Calculated properties

monoclinic zirconia [P2_1/c], Zr_{i} defect, charge +3, spin 1/2, about C1 symmetry, nucleus: Zr with 7 O at 2.01 to 2.36 Å and 1 Zr at 2.57 Å, 2.57 Å from the atom with the most spin by r²SCAN on HSE06 geometries (remark: hardly checked against measurements for such a metal; the orbital term is left out, and may be large; the isotropic part lacks core polarization; in a test radical the isotropic part was over 25% off the all-electron value) → Zr-91 spin-dipolar hyperfine constant A_dip (A∥ = A_iso + 2A_dip) -15.7 MHz